Computed values

a-Si2N2O slab carrying 1.7 NH2, 3.4 OH and 3.4 NH per nm² of surface, etch step (*NH)(*O)Si(OH)2 + H2O(g) + H2O(g) → (*O)Si(OH)3 + *NH2 + H2O(g) (H2O breaking the Si-N back bond, with a second H2O as the proton's relay; once the site has reacted with 1 H2O), Si site, reactant r(Si-O) = 1.62, 1.63, 1.66 Å and r(Si-N) = 1.71 Å, rupture of the 1.71 Å bond, A_cell = 1.18 nm²
functional: rev-vdW-DF2//r2SCAN+rVV10
remark: not checked against measurements; one patch of a glass that a learned potential made; one site of one small amorphous model; the surface is metastable, as it has a lower form
combined adsorption energy E_ads of both molecules in the pre-reaction complex (negative if favourable): -1.50 eV

a-In-Ga-O (cation ratio In:Ga = 1:2), O atom (bonded to 1 In and 2 Ga; 2.95 Å from the defect) (the lower in coupling of 2 such) at an O vacancy holding one H (charge +1; as H on metal; the missing O was bonded to 2 In and 1 Ga; nearest metals Ga at 1.9 Å, In at 2.7 Å, Ga at 3.0 Å, Ga at 3.2 Å and In at 3.2 Å)
functional: r2SCAN meta-GGA
remark: such values missed their lab check; a learned potential made the glass
C_Q(¹⁷O): 4.97 MHz
EFG asymmetry parameter η: 0.69

the aqueous equilibrium [VO2(OH)2]⁻ + C6H8O7 ⇌ [VO(C6H5O7)(OH)(H2O)]⁻ + H2O, ligand, in any protonation state: citrate
functional: ωB97M-V/C-PCM//B3LYP-D4 with no outer waters
remark: not checked against measurements, and ωB97M-V/SMD's mean absolute error on binding constants is 9.3 log units
log Keq at 25 °C: 4.7

molybdenum monocarbide (P-6m2), migration of the F interstitial, along the migration path, F displaces a host C atom and occupies its site
functional: RPBE on rescaled r2SCAN geometries
remark: not checked against measurements
activation barrier for 3D migration neglecting zero-point vibrational energy: 2.41 eV
3D diffusion barrier with r2SCAN zero-point correction: 2.41 eV

ordered Hf0.5Zr0.5O2 (P21), Pt(Hf) defect, alloy with ordered site occupancies
functional: r2SCAN meta-GGA
QTAIM charge of the Pt atom with the defect in the +2 charge state: 1.92 e
QTAIM charge of the Pt atom with the defect in the 0 charge state: 1.62 e
QTAIM charge of the Pt atom with the defect in the -1 charge state: 1.31 e
QTAIM charge of the Pt atom with the defect in the -2 charge state: 0.89 e
QTAIM charge of the Pt atom with the defect in the -4 charge state: 0.05 e

α-cristobalite SiO2(101) with 4.9 single silanols per nm², band of the Si-O stretch of OH bonded to Ga and Si (one mode per cell) at the reacting site before the step Ga-O-H* + HfCl4 → Ga-O-HfCl3* + HCl (earlier: GaMe3 binds at O-H and loses Me as CH4, then H2O replaces the grafted group's Me with OH, releasing CH4 (twice)), 1.6 nm² cell
functional: rev-vdW-DF2
remark: not checked against measurements
integrated IR absorption intensity per cell, polarised along the surface normal: 13 km/mol

initially bare α-Al2O3(0001), after replacing 5.1 O per nm² by S, 1.37 nm² cell
functional: r2SCAN+rVV10
remark: a rebuilt layer, which a real surface needn't reach
ΔE_vac vs. the unmodified surface (referenced to the potential deep in the slab): 2.26 eV

clean (110) facet of RuAl, ordered monolayer of the thiol C12H23F3S (R-SH → RS* + ½ H2, R = 12,12,12-trifluorododecyl)
functional: BEEF-vdW on rev-vdW-DF2 geometries
remark: not checked against measurements; r2SCAN+rVV10's magnetism here may be an artefact; a small difference, which magnifies errors
grafting energy per additional molecule between grafting densities of 3.19 and 3.99 nm⁻² (negative = favourable): -3.3 eV

monoclinic HfO2 (P21/c), La on Hf's site next to Si on Hf's site, charge 0, spin 1/2, about C1 symmetry
functional: PBEsol on HSE06 geometries
remark: a lower, rearranged state exists
N↑ − N↓ summed over all Hf atoms: -0.01 electrons
N↑ − N↓ summed over all La atoms: 0.01 electrons
N↑ − N↓ summed over all O atoms: 1.00 electrons
N↑ − N↓ summed over all Si atoms: 0.00 electrons

a-GeS2, one HF molecule, lowest-energy site in one cell, centered 2.86 Å from the nearest atom of the pristine glass, shortest contact H–S 2.09 Å
functional: PBE0-D3(BJ) on r2SCAN+rVV10 geometries
remark: not checked against measurements; a learned potential made the glass
insertion energy (from the gas phase, negative when bound): -0.41 eV

amorphous Ga-Zn oxide (Ga:Zn = 2:1), Zn atom (bonded to 4 O; 3.42 Å from the defect) at an O vacancy (charge 0; the missing O was bonded to 3 Ga; nearest metals Ga at 1.6 Å, Ga at 1.7 Å, Zn at 3.4 Å, Zn at 3.4 Å and Ga at 3.5 Å)
functional: r2SCAN meta-GGA
remark: such values missed their lab check; a learned potential made the glass; includes a lasting rearrangement of the glass; the sign means little, as η is near 1
zinc-67 quadrupolar coupling C_Q: -12.3 MHz
EFG asymmetry parameter η: 0.97

titanium disilicide (Fddd), migration of the P interstitial, at rest P takes a site of Si and pushes that atom out, with a the shortest axis and c the longest, at the highest saddle for diffusion along [100], P next to 4 Si and 5 Ti, host Si displaced off the lattice sites
functional: r2SCAN meta-GGA
q_Bader(P): -1.41 e
QTAIM atomic basin volume of P: 17.6 Å³

Rh(111) with adsorbed WOCl4 and no other surface species or termination layer, molecular adsorbate, areal density 1.01 nm⁻²
functional: r2SCAN+rVV10
remark: partly dissociated, with a bond stretched by over 18%; at best metastable, as a reacted form is lower in r2SCAN+rVV10
Bader charge on the adsorbate (net, positive for electron loss): -0.67 e
work function change upon adsorption: 0.28 eV

gas-phase oxidative addition of HF to RhCl(PF3) to form RhHClF(PF3)
functional: ωB97M-V//ωB97X-D3(BJ)
remark: this method missed its lab check on activation energies
H(TS) − H(separated reactants) at 298 K on the singlet (S = 0) surface: 33.9 kJ/mol

zinc-blende GaP (F-43m), Cr on Ga's site, charge 0, spin 3/2, about C3v symmetry, nucleus: Ga with 4 P at 2.35 to 2.36 Å, 3.96 Å from the atom with the most spin, mean of 3 alike
functional: DD-PBE0 on HSE06 geometries
remark: the isotropic part lacks core polarization
Fermi contact term for ⁶⁹Ga: 44.5 MHz
⁶⁹Ga anisotropic hyperfine parameter b (A∥ = a + 2b): 2.08 MHz

gas-phase oxidative addition WCp2 + SiH4 → WH(SiH3)Cp2
functional: transition-state theory with Eckart tunneling on ωB97M-V//ωB97X-D3(BJ)
remark: this method missed its lab check on rates; spin-contaminated; needs a change of spin, so may be far slower; another path, which needs no crossing of spins, may set the rate; may be far slower at low pressure; strong spin-orbit coupling is left out
log10 P_rxn (per collision, singlet channel, T = 100 °C, high-pressure limit): -7.9
log10 P_rxn (per collision, singlet channel, T = 200 °C, high-pressure limit): -7.0
log10 P_rxn (per collision, singlet channel, T = 300 °C, high-pressure limit): -6.3
log10 P_rxn (per collision, singlet channel, T = 400 °C, high-pressure limit): -5.8

β-Si3N4 (0001) facet functionalized with NH2 at 6.0/nm² and NH at 6.0/nm², C atom (in C9H24N3Zr; bonded to 2 H, N and C; one of 3 alike) of the adsorbed product of the step N-H* + Zr(NEtMe)4 → N-Zr(NEtMe)3* + HNEtMe, 0.67 nm⁻² coverage
functional: r2SCAN+rVV10
remark: the product may have lower forms
d_min(C–H): 1.10 angstrom
longest C–H bond: 1.11 angstrom
bonded C–N distance: 1.46 angstrom
C–C bond length: 1.52 angstrom
z − z(top heavy atom of the adsorbate-free surface): 3.1 angstrom

a free-standing (111) film of 6 cation layers cut from polar orthorhombic (Pca21) HfO2, polar axis c, with 1 × (OH⁻ added on the positive face and H⁺ added on the negative face), doped with 1 Al for Hf and 1 interstitial H per 45 Å² cell, dopants in the outermost cation layer at the polarization's negative face
functional: one-shot HSE06 on r2SCAN+rVV10 orbitals and geometries
remark: not checked against measurements; includes a lasting rearrangement of the host
ΔE_sol(Al) (corundum + H2O in, monoclinic HfO2 out): -0.182 eV per Al

adsorbate-free (111) surface of CoSi2 with Si/Co/Si as its top three atomic layers, Hf atom (bonded to 3 N and C, and to 3 Co and Si of the surface) of intact adsorbed HfCp(NMe2)3, 0.91 nm⁻² coverage
functional: PBEsol ΔSCF on r2SCAN+rVV10 geometries
remark: not checked against measurements; partly dissociated, with a bond stretched by over 18%; less sure for a transition metal in a compound
core-level Hf 4f7/2 binding-energy shift (relative to Hf bonded to 3 N and 5 C in gaseous HfCp(NMe2)3, after adding the adsorbate-free surface's work function): 0.76 eV

rutile germanium oxide (P42/mnm), Ag(Ge) defect, charge 0, spin 1/2, about D2h symmetry, nucleus: O with 2 Ge at 1.82 Å and 1 Ag at 2.05 Å, 2.05 Å from the atom with the most spin, mean of 2 alike
functional: HSE06 hybrid DFT
¹⁷O hyperfine coupling (Axx + Ayy + Azz)/3: -115 MHz
¹⁷O dipolar hyperfine coupling T (A∥ = a_iso + 2T): -30.0 MHz
¹⁷O NQCC: 8.56 MHz
EFG asymmetry parameter η: 0.00
Voronoi spin population of the atom: 0.176 electrons
s-orbital spin population in the atom's PAW sphere: 0.014 electrons

amorphous phase of In-Ga-Zn-O with 3:2:1 cation stoichiometry, 12 non-hydroxyl O atoms (those within 4 Å of the defect) at interstitial H (charge +1; as a hydroxyl; nearest metals Ga at 2.4 Å, Zn at 2.7 Å, In at 2.7 Å, Ga at 2.8 Å and In at 3.2 Å)
functional: r2SCAN meta-GGA
remark: not checked against measurements; a learned potential made the glass; without the cell's charged background, about 0.2 eV higher per unit of positive charge
site-averaged initial-state O 1s CLBE shift relative to the same sites without the defect: 0.08 eV

zinc-blende GaAs (F-43m), As on Ga's site next to Ga on As's site, charge 0, atom: As with 4 Ga at 2.44 to 2.49 Å, 3.9 Å from the defect
functional: HSE06 ΔSCF on r2SCAN geometries
remark: such values missed their lab check; one k-point can split like atoms by about 0.3 eV
As 3d core-level shift relative to the perfect crystal: -0.18 eV

a-In-Ga-O (cation ratio In:Ga = 1:5), O atom (of those within 4 Å) whose 1s level changes most at interstitial H (charge -1)
functional: LAK on r2SCAN geometries
remark: such values missed their lab check; a learned potential made the glass; some sites include a lasting rearrangement of the glass; most sites probably have a lower form
mean absolute ¹⁷O NQCC (C_Q) for the 8 sites with a first coordination shell of 1 In and 2 Ga: 5.32 MHz
mean absolute ¹⁷O NQCC (C_Q) for the 5 sites with a first coordination shell of 1 In and 3 Ga: 2.73 MHz

t-tellurium, Ar(i) defect
functional: r2SCAN+rVV10
QTAIM charge of the Ar atom with the defect in the 0 charge state: -0.10 e